Simulation summary

Crystal & Space group & System & Theory & Remark & Result \\
\hline
rock salt GaN with Zn on 12.5% of the cation sites and compensating vacancies on 4.17% of the N sites & - & stress-free, one quasi-random Ga42Zn6N46 cell & DFT (r2SCAN) & not checked against measurements & cell length a 4.255 Å \\
atomic Si adsorbed on Si-terminated TaSi$_2$(10$\bar{1}$2) & - & 1.53 nm² of surface per periodic cell & rev-vdW-DF2 & not checked against measurements; lies above a mixture of thinner and denser layers in rev-vdW-DF2 & mean formation energy per adsorbate at 2.0 per nm², against SiH$_4$(g) and H$_2$(g) -0.37 eV \\
vapor-phase conversion of Ta(CH$_3$)$_3$Cl$_2$ and Si$_2$H$_6$ into TaH(CH$_3$)$_3$Cl and SiH$_3$SiH$_2$Cl by exchange of ligands & - & - & r2SCAN-D4//ωB97X-D3(BJ) & not checked against measurements & molar reaction enthalpy Δ$_r$H at T = 298 K 102.0 kJ mol⁻¹ \\
electron-impact dissociative attachment of CrCl$_2$ gas forming CrCl and Cl⁻ & - & - & B2GP-PLYP-D3(BJ)//ωB97X-D3(BJ) & not checked against measurements & E$_{th}$ (thermochemical, 0 K) 0.24 eV \\
Ru(0001) (clean surface) & - & reaction [C6H15O3Si]* + HfI4 → I* + [C6H15O3Si]HfI3* at a full inhibitor layer of trimethoxy(propyl)silane (bound by Si(nPr)(OMe)3 → SiC6H15O3* + ½ H2; 1.9 per nm²), at a gas pressure of 10 Pa, in a 1.57 nm² simulation cell & transition-state theory on rev-vdW-DF2//r2SCAN+rVV10 & not checked against measurements; from a constrained structure, not a true saddle; other bonds change too; the top may be a constrained point on the way into the layer; with estimated vibrations & log10 of the net turnover frequency in s⁻¹ at 150 °C, neglecting competing reactions 2.5; log10 of the net turnover frequency in s⁻¹ at 250 °C, neglecting competing reactions 1.8; log10 of the net turnover frequency in s⁻¹ at 350 °C, neglecting competing reactions 1.3 \\
indium zinc oxide (amorphous, 1 In per 1 Zn) & - & O atom (neighbours Zn at 2.04 Å (which has 5 O), In at 2.06 Å (5 O), In at 2.09 Å (5 O), Zn at 2.10 Å (5 O)), pristine, quenched model 4, 1 eV broadening, energies calibrated against the measured ZnO peak & r2SCAN with a full core hole & not checked against measurements; a learned potential made the glass & O K-edge absorption intensity at the top of peak 1 of 3 (as a cross section) 1.10 Mb; oxygen K-edge photoabsorption cross section at peak 2 of 3 0.47 Mb; O K-edge XANES peak cross-section (peak 3 of 3) 0.66 Mb \\
amorphous InGaZnO$_4$ generated with a cooling rate of 3 K/ps & - & Ga atom (bonded to 4 O; 2.81 Å from the defect) at interstitial H (charge -1; as a hydroxyl; nearest metals In at 2.5 Å, Zn at 2.6 Å, In at 2.6 Å, Ga at 2.8 Å and Zn at 2.8 Å) & DFT (r2SCAN) & not checked against measurements; a learned potential made the glass; it may ionize in a larger cell; metals trap two of the electrons, and in HSE06 such forms are almost never as stable as charge +1; without the cell's charged background, about 0.2 eV higher per unit of positive charge; with the core hole its sign may differ & Ga 1s XPS binding energy shift (initial-state approximation) referenced to the mean of all Ga sites in the defect-free film 0.09 eV; defect-induced initial-state shift in the Ga 1s binding energy of the same atom -0.08 eV \\
cyclo[CCCHCHCHCH]* → CCHCHCHCHC* on Si-terminated Mo$_3$Si(110) & - & - & harmonic transition-state theory on RPBE//rev-vdW-DF2 & - & log10 k$_{fwd}$ (s⁻¹) at 200 °C -2.3; log10 k$_{fwd}$ (s⁻¹) at 300 °C 0.5; log10 k$_{fwd}$ (s⁻¹) at 400 °C 2.4; log10(k$_{rev}$/s⁻¹) at 300 °C 8.9 \\
bare Mo(110) slab & - & surface Mo atom (bonded to 10 Mo, and to N of the adsorbate; 0.1 Å above the adsorbate-free surface's top heavy atom; one of 2 alike) beside the adsorbed product of the step SiMe3(NMe2) → SiMe3* + NMe2*, at a coverage of 0.89/nm² & r2SCAN+rVV10 & the product may have lower forms & minimum Mo–Mo bond length 2.65 Å; max. Mo-Mo bond distance 3.22 Å; Mo–N bond length to the adsorbate 2.21 Å \\
GaN(0001) with H background coverage around the reaction site & - & reaction Ga(CH3)3(g) + NH2* → NH(Ga(CH3)2)* + CH4(g) (exchange with a surface group; the two bonds swap partners) at a surface Ga atom, 3/4 ML H, with an H-terminated Ga neighbour, 1.05 nm² supercell & transition-state theory on rev-vdW-DF2//r2SCAN+rVV10 & not checked against measurements; other bonds change too; the surface rearranged as it relaxed & base-10 logarithm of the per-site rate (s⁻¹, per free site) of barrier crossing from the gas at 1 Torr and 700 °C -2.3; base-10 logarithm of the per-site rate (s⁻¹, per free site) of barrier crossing from the gas at 1 Torr and 900 °C -1.8; base-10 logarithm of the per-site rate (s⁻¹, per free site) of barrier crossing from the gas at 1 Torr and 1100 °C -1.4 \\
gas-phase dissociative electron attachment e⁻ + AlCl(NHMe) → Al(NHMe) + Cl⁻ & - & - & r2SCAN-D4//ωB97X-D3(BJ) & not checked against measurements & E$_{th}$ (thermochemical, 0 K) 0.09 eV \\
SiH$_2$Cl* → SiHCl* + H* on Ru/Si-terminated RuSi(110) with the CsCl structure & - & - & optB88-vdW//rev-vdW-DF2 & not checked against measurements & reaction energy for separately adsorbed reactants and products 0.22 eV \\
HfSi & Pnma & native Si interstitial & DFT (r2SCAN) & not checked against measurements & saddle-point volume minus initial-state volume for a jump along c 6.0 Å³; Vineyard prefactor of the jump rate, c-axis hop 9.9 THz; magnitude of the imaginary frequency at the saddle point along c 3.6 THz \\
monoclinic ZrO2 & P21/c & S on O's site, on the O site with 3 Zr neighbours at a mean 2.09 Å, net spin 0 μB at charge +2 and 1 μB at charge +1 & hybrid DFT (HSE06) & it has rearranged away from the named sites; one charge is never the lowest (negative U); such barriers missed their lab check, and real ones can be far lower & classical electron-capture energy barrier from the crossing of the configuration-coordinate curves, initial charge +2 0.15 eV; Marcus activation energy for electron capture by the defect in charge state +2 0.01 eV \\
sublimation reaction 1/2 Ni$_2$(C$_5$H$_5$)$_2$(CO)$_2$(s) = NiC$_6$H$_5$O(g) & - & molecular crystal, sp. gr. P$\bar{1}$, Z$_{prim}$ = 4, one ordered configuration of the disordered crystal & rev-vdW-DF2 & this method missed its lab check on differences between like compounds; this functional's sublimation energies depend on the pseudopotentials & sublimation energy at 0 K without ZPE 175.6 kJ mol⁻¹; subl. enthalpy (298 K, ΔE$_{static}$ − 2RT approximation) 170.6 kJ mol⁻¹ \\
amorphous oxide with a metal composition of In:Ga:Zn = 2:1:1 & - & In atom (bonded to 5 O at 2.05 to 2.26 Å) (the lower in coupling of 2 such), defect-free, melt-quenched sample 3 & HSE06 on r2SCAN geometries & such values missed their lab check, which had only other elements; a learned potential made the glass & nuclear quadrupole interaction constant C_Q(¹¹⁵In) 181 MHz \\
Pd$_5$GaAs & P4/mmm & structure optimized with r2SCAN & LAK + Boltzmann transport with a constant relaxation time & the same calculation in r2SCAN missed its lab check on Hall coefficients for a constant mean free path & weak-field ordinary Hall coefficient at 295 K with the magnetic field along the a axis 7.23 ×10⁻¹⁰ m³/C; 295 K low-field ordinary Hall coefficient (B along c, electrons negative, holes positive) 2.69 ×10⁻¹⁰ m³/C; direction-averaged ordinary low-field Hall coefficient R$_H$ at 295 K (negative for electrons) 5.72 ×10⁻¹⁰ m³/C \\
gas-phase reaction Al(N(CH3)2)2(Me-amd) → Al(N(CH3)2)2 + Me-amd & - & Me-amd: N,N'-dimethylacetamidinate & CCSD(T)//PBE0-D3(BJ) & not checked against measurements; the program warned about an electronic state & enthalpy change for the reaction at 298 K 505.7 kJ mol⁻¹ \\
isolated neutral V–Ga atom pair & - & lowest state found, E(AB) − E(A) − E(B) & scalar-relativistic PBE0 & not checked against measurements & pair potential V(r) at r = 1.2 Å 39.00 eV; pair potential V(r) at r = 1.3 Å 25.50 eV; pair potential V(r) at r = 1.4 Å 16.95 eV; pair potential V(r) at r = 1.5 Å 11.04 eV; pair potential V(r) at r = 1.6 Å 7.072 eV; pair potential V(r) at r = 1.8 Å 2.185 eV \\
RhH(PF$_3$)$_3$* → Rh(PF$_3$)$_3$* + H* on Al/Rh-terminated RhAl(110) & - & - & r2SCAN+rVV10//rev-vdW-DF2 & this method puts whole depositions too far uphill & reaction energy for separately adsorbed reactants and products -0.22 eV \\
the gas-phase reaction Sb(OEt)3 → Sb(OH)(OEt)2 + C2H4 & - & - & r2SCAN-D4//PBE0-D3(BJ) & not checked against measurements & ΔH(298 K) of reaction 59.0 kJ mol⁻¹ \\
first intermediate in the aqueous cleavage of the Sn-O bond of Sn(OH)3-OSn(OH)2CH3 (a cluster model of a tin-oxo resist) by HF with H3O⁺ & - & 3 further explicit waters, etchant at 1 mol/L, its parts already together, a path on which the metal first binds the new group; at this point: with the bond whole and a new group other than water on the metal & ωB97M-V/SMD//B3LYP-D4 & - & Wiberg bond index (WBI) for the Sn-O bond to the departing group 0.59; intrinsic atomic orbital partial charge on the central tin atom 1.98 e; partial charge on the leaving oxygen from intrinsic atomic orbital analysis -1.00 e; Sn-F WBO (newly formed bond) 0.42 \\
ZnF + H → Zn + HF (all species adsorbed on Ir(111)) & - & - & RPBE//rev-vdW-DF2 & this method puts whole depositions too far uphill & reaction energy for separately adsorbed reactants and products 0.84 eV \\
Si dangling bond back-bonded to two Si and one O near the interface of the HfO$_2$/SiO$_2$/Si(001) stack & - & 0.6 Å into the Si from interface 1, the upper (001) face of Si against SiO2, total charge 0, reaction: Si-H → H in one of that atom's back bonds & r2SCAN + harmonic transition-state theory & one path at one site in one model; only H's modes are counted, with one too many at the saddle; no tunnelling; the same calculation in HSE06 missed its lab check & hydrogen-to-deuterium isotope effect on the forward reaction rate at 125 °C 1.3; hydrogen-to-deuterium isotope effect on the forward reaction rate at 400 °C 1.1 \\